Calculated properties

| formula | case | functional | remark | initial-state O 1s binding energy relative to the average for oxygen in the defect-free film [eV] | O 1s binding energy shift in the initial-state approximation, relative to the same atom without the defect [eV] |
|---|---|---|---|---|---|
| non-crystalline InGaZnO₄ | O atom (bonded to 2 In and 1 Ga; 3.38 Å from the defect) at an O vacancy (charge 0; the missing O was bonded to 1 In, 1 Ga and 1 Zn; nearest metals In at 1.6 Å, Ga at 1.7 Å, Zn at 2.2 Å, Zn at 3.0 Å and Ga at 3.6 Å) | DFT (r2SCAN) | not checked against measurements; a learned potential made the glass; with the core hole its sign may differ | 0.23 | -0.03 |